Computed values

formula; symmetry; case; method; remark; result
amorphous multicomponent oxide with In, Ga and Zn cations in a mole ratio of 4:1:1; -; "O atom (bonded to 3 In and 1 Zn; 3.38 Å from the defect) at an O vacancy holding two H (charge 0; as two H on metals; the missing O was bonded to 4 In; nearest metals In at 2.2 Å, In at 2.2 Å, In at 2.2 Å, In at 2.3 Å and In at 3.7 Å)"; LAK on r²SCAN geometries; "such values missed their lab check; a learned potential made the glass; includes a lasting rearrangement of the glass"; ¹⁷O quadrupolar coupling constant C_Q 2.43 MHz
(10-10) surface of AlN with one NH2 group bonded to each outermost aluminum and one hydrogen atom to each outermost nitrogen; -; "band of the antisymmetric C-H stretch of CH3 bonded to N (the higher in wavenumber of 2 such; 3 modes per cell) at the reacting site after the step N-H* + Hf(NMe2)4 → N-Hf(NMe2)3* + HNMe2, slab model with a cell area of 0.9 nm²"; rev-vdW-DF2; "not checked against measurements; the product may have lower forms"; IR intensity per cell with the field normal to the surface 21 km/mol
ZrCl4/Si0.5Ge0.5(100)-p(2×2), bare surface, buckled dimers; -; coverage 0.82 × 10¹⁴ cm⁻², molecular state; RPBE-D3//r²SCAN+rVV10; "the same calculation in r2SCAN+rVV10 missed its lab check; one random arrangement of the alloy"; adsorption energy, negative when adsorption is favourable -1.03 eV
monoclinic hafnia; P21/c; In-for-Hf substitution (In_Hf), charge state 0, total spin 1/2, approximate point group C1; PBEsol on HSE06 geometries; a lower, rearranged state exists; "N↑ − N↓ summed over all Hf atoms -0.03 electrons; N↑ − N↓ summed over all In atoms 0.00 electrons; N↑ − N↓ summed over all O atoms 1.02 electrons"
zinc telluride (ZnTe); F-43m; Mo in an interstitial position (Mo_i), dopant-favourable growth limit, μ_Mo − μ_Mo(elemental) = 0 eV; r²SCAN+rVV10 with HSE06 band edges; "a lower state may be missing; not checked against measurements"; "formation energy E_f of the defect with charge +2 for a Fermi level at the top of the valence band 2.07 eV; formation energy E_f of the defect with charge +1 for a Fermi level at the top of the valence band 2.78 eV; formation energy E_f of the defect with charge 0 for a Fermi level at the top of the valence band 4.09 eV; formation energy E_f of the defect with charge -1 for a Fermi level at the top of the valence band 6.72 eV; formation energy E_f of the defect with charge -2 for a Fermi level at the top of the valence band 9.04 eV; formation energy E_f of the defect with charge -3 for a Fermi level at the top of the valence band 11.71 eV"
clean Si(001)-2×1; -; "band of the Si-Si stretch of SiH3 bonded to Si (mixed with the motion of the slab's own bonds; one mode per cell) at the reacting site after the step SiH4(g) → SiH3* + H* (at the two atoms of one dimer (bare Si and bare Si)), 2.4 nm² cell"; rev-vdW-DF2; the product may have lower forms; average length of the bonds undergoing the stretching vibration 2.359 Å
C diffusion toward the bulk at the Si-terminated PtSi(011) surface; -; axes b < a < c, 1.3 C atoms/nm², from its most stable site up to 2.37 Å deep to that 2.37 to 4.73 Å deep; BEEF-vdW on rescaled rev-vdW-DF2 geometries; "not checked against measurements; a host atom moved far off its site"; overall classical barrier height (ZPE excluded) 0.81 eV
surface dissociation step SiCl3I* + * → SiCl3* + I* on Co/Si-terminated CoSi(100); -; -; r²SCAN+rVV10//rev-vdW-DF2; "the same calculation in rev-vdW-DF2 missed its lab check; the slab's lower magnetic state isn't used"; "activation energy from the adsorbed reactant 0.18 eV; energy of the activated complex relative to the reactant in the gas phase -0.97 eV"
the aqueous reaction HF + Si(OH)3(CH2CH2SiH3) → SiH3(CH2CH3) + SiF(OH)3; -; undissociated molecules at 1 mol/L in pure water, no explicit solvent; LC-ωPBE-D3(BJ)/SMD//B3LYP-D4; "checked against only a few measurements; the continuum hydrates HF too weakly"; Gibbs free energy of reaction at 25 °C -135.8 kJ/mol
bare molybdenum(110); -; "reaction MoO2Cl2 → MoO2Cl* + Cl* at a full inhibitor layer of ethanol (bound by EtOH → C2H5O* + ½ H2; 5.9 per nm²), 1.54 nm² periodic slab model"; rev-vdW-DF2//r²SCAN+rVV10; "not checked against measurements; the inhibitors move aside, over an unknown barrier; the top may be a constrained point on the way into the layer"; ETS − E(separated reactants) -0.56 eV
InGaZnO4 (amorphous, low density, 4.75 g/cm³); -; "O atom (bonded to 3 In and 1 Ga; 2.70 Å from the defect) at an O vacancy (charge +2; the missing O was bonded to 3 In; nearest metals In at 2.2 Å, In at 2.3 Å, In at 2.6 Å, Ga at 3.3 Å and Zn at 3.7 Å)"; LAK on r²SCAN geometries; "such values missed their lab check; a learned potential made the glass; includes a lasting rearrangement of the glass"; ¹⁷O quadrupolar coupling constant C_Q -1.87 MHz
3C-SiC:B (F-43m, [B] = 3.0×10²¹ cm⁻³, 6.25% of C sites); -; non-SOC calculation, ordered array of neutral impurities, host at its undoped r2SCAN lattice constants; LAK on r²SCAN geometries; "not checked against measurements; the mass is rough, as the band is strongly mixed"; band velocity at the Fermi surface normalized to the undoped band's (corrected for the dopant array's band folding) 1.01
Ni substituting for W at the Σ9 (114)[1-10] symmetric tilt grain boundary in bcc W; -; one Ni per 0.21 nm² of grain boundary, 0 K tensile test along the boundary normal without Poisson contraction, 34-site bicrystal, smallest width 4.5 Å, boundary separation 13 Å, strain referenced to the pristine bicrystal length, tensile positive; r²SCAN; not fully relaxed; "stress along the loading direction at 9.75% strain 21.9 GPa; stress along the loading direction at 10.5% strain 21.9 GPa; stress along the loading direction at 12% strain 21.3 GPa"
amorphous In-Ga-Zn oxide (In:Ga:Zn = 5:1:6); -; O atom (bonded to 2 In and 2 Zn at 1.98 to 2.27 Å), defect-free, quenched sample 3; LAK on r²SCAN geometries; "such values missed their lab check; a learned potential made the glass; the sign means little, as η is near 1"; ¹⁷O quadrupolar coupling constant C_Q 2.56 MHz
rhombohedral Sb2Te3; R-3m; Ge on Sb's site; HSE; -; "Ge–Te nearest-neighbour bond length for charge -1 2.88 Å; displacement of Ge from the lattice site in charge state -1 0.01 Å"
the gas-phase dissociation SnClI → SnCl + I; -; -; r²SCAN-D4//ωB97X-D3(BJ); not checked against measurements; bond dissociation energy at 0 K 2.76 eV
the gas-phase dissociative ionization e⁻ + FeCl → Fe⁺ + Cl + 2 e⁻; -; -; ωB97M-V//ωB97X-D3(BJ); "not checked against measurements; a ground state's spin is unsure"; thermodynamic threshold (T = 0 K) 11.41 eV
reaction Cu(acac)2(g) + 28/9 Al(CH3)3(g) → CuAl2(s) + 10/9 Al(acac)(CH3)2(g) + 8/9 CH2CCHCCH(g) + 16/9 CO(g) + 4/3 H2(g) + 16/3 CH4(g); -; acac: acetylacetonate; optB88-vdW//rev-vdW-DF2; this method missed its lab check, putting depositions too far uphill; "electronic energy of reaction -0.02 eV; ΔrG at 200 °C, pi = 1 bar for every gas -3.90 eV; ΔrG at 300 °C, pi = 1 bar for every gas -4.61 eV; ΔrG at 400 °C, pi = 1 bar for every gas -5.32 eV"
reactant complex of the gas-phase abstraction Pt(CH3)2(cod) + OH → Pt(CH2)(CH3)(cod) + H2O; -; "doublet; cod: 1,5-cyclooctadiene"; PBE0-D3(BJ)//ωB97X-D3(BJ); not checked against measurements; enthalpy change from the free reactants at 298 K -90.5 kJ/mol
gas-phase dissociative electron attachment e⁻ + GeMe3(StBu) → GeMe2(StBu)⁻ + CH3; -; -; B2GP-PLYP-D3(BJ)//ωB97X-D3(BJ); not checked against measurements; thermodynamic threshold (T = 0 K) 1.49 eV
PtPb; P63/mmc; -; r²SCAN with spin–orbit coupling; not checked against measurements; "a-axis ρ₀λ figure of merit in the constant-mean-free-path approximation 8.94 ×10⁻¹⁶ Ω m²; ρ₀λ product along c (constant mean free path approximation) 17.8 ×10⁻¹⁶ Ω m²; (ρ₀λ)_avg, average over transport directions, constant mean free path 10.7 ×10⁻¹⁶ Ω m²"
LaIr2As2; P4/nmm; after r2SCAN structural relaxation; r²SCAN with spin–orbit coupling + Boltzmann transport with a constant relaxation time; the same calculation in r2SCAN missed its lab check on Hall coefficients for a constant mean free path; "ordinary Hall effect (OHE) coefficient in a weak a-axis magnetic field at 295 K (negative for electrons) 1.55 ×10⁻¹⁰ m³/C; ordinary Hall resistivity per unit field ρH/B at 295 K for weak B along c (negative for electron-like conduction) 3.86 ×10⁻¹⁰ m³/C; ordinary ⟨RH⟩ (295 K, B → 0, orientation average) 2.32 ×10⁻¹⁰ m³/C"
Ce-doped tetragonal Hf0.5Zr0.5O2 (P42/nmc) with 12.5% of the cation sites substituted; -; film constrained in plane to the (111) net of the polar phase, biaxially strained by +2%, own lowest-energy orientation, alloy modeled by one Hf14Zr14Ce4O64 SQS; GGA-PBEsol; "not checked against measurements; the tetragonal cell is distorted, and is tetragonal only on average"; computed band-gap energy (counting any defect levels) 2.1 eV
H interstitial in amorphous In-Ga-Zn-O (In:Ga:Zn = 2:1:2); -; total charge -1, r(In–H) = 1.80 Å, r(H···O) = 2.58 Å to the nearest O; r²SCAN; "a learned potential made the glass; this method's wavenumbers just missed their lab check"; "highest hydrogen mode frequency, harmonic 1508 cm-1; net atomic charge of H from Bader analysis -0.44 e"